magnesium mercury selenide (Mg3HgSe4) (space group No. 65) | SevenNet-l3i5 (machine-learned potential) | formation energy -0.88 eV per atom
Mg3Rh3In intermetallic (space group No. 166) | MS0 (remark: doubtful: it includes the strain energy of another functional's geometry) | formation energy -0.50 eV per atom
Al2CdGeN4 (space group No. 121) | WC (remark: doubtful: it includes the strain energy of another functional's geometry) | formation energy -0.72 eV per atom
SnB2O3F2 (space group No. 157) | r²SCAN+rVV10 | formation energy -2.57 eV per atom
Ta2W3V4 intermetallic (space group No. 164) | HSE (remark: doubtful: it includes the strain energy of another functional's geometry) | formation energy -0.04 eV per atom
Ta4Cr intermetallic (space group No. 166) | RPA@r²SCAN | formation energy 0.04 eV per atom
HfTaAg intermetallic (space group No. 129) | r²SCAN | formation energy -0.05 eV per atom
TiIrPt (space group P63/mmc) | DFT-LDA | formation energy -0.79 eV per atom
CsK3Zn2Se4 (space group Cm) | GGA-PBEsol | formation energy -1.02 eV per atom
calcium magnesium oxide (CaMgO2) (space group No. 129) | DFT-LDA | formation energy -3.04 eV per atom
rubidium niobium fluoride (Rb2NbF4) (space group No. 139) | HSE (remark: doubtful: it relaxed to a cell whose proportions differ from the given one's by over 8%) | formation energy -2.27 eV per atom
LaIrGa5 intermetallic (space group No. 123) | vdW-DF2 | formation energy -0.45 eV per atom